crystal; space group; theory; remark; ΔE_f [eV/atom]; experiment
MoPt3Al2; P4/mmm; BEEF-vdW; -; -0.67; -
CaSc2Cu3; P4/mmm; DFT-HSE06; -; -0.17; -
Ge4Se3Te; No. 65; DFT-PBEsol; -; -0.19; -
AlB2-type MnB2; No. 191; RPA@PBEsol; doubtful: it includes the strain energy of another functional's geometry; -0.30; formation enthalpy -0.325 eV/atom (298 K)
Ni9Ga2Ge; P-3m1; r2SCAN+rVV10; -; -0.28; -
Ti4MoIr3; No. 123; rVV10; doubtful: it includes the strain energy of another functional's geometry; -0.67; -
TaMo2WN4; Amm2; PET-OMat-S (machine-learned potential); -; -0.58; -
V6AlGe; No. 200; r2SCAN+rVV10; -; -0.29; -
RbLiCdF6; No. 149; DFT-HSE06; -; -1.80; -
ZrSi; No. 216; RPA@r2SCAN; -; 0.50; ZrSi (B27, Pnma): formation enthalpy -35.3 kcal/mol, or -0.765 eV/atom (298 K)
Ga3SiCN3; Pm; DFT-HSE06; doubtful: it includes the strain energy of another functional's geometry; -0.52; -
PdAgC2; No. 194; MS1; -; 1.70; -
Y2Cu3Zn; No. 166; DFT-r2SCAN; -; -0.21; -
SrMgAgBi; F-43m; DFT-PBEsol; -; -0.34; -
LiAlS2; No. 122; DFT-r2SCAN; -; -1.49; -
W2RuN; P-6m2; DFT-PBEsol; -; -0.18; -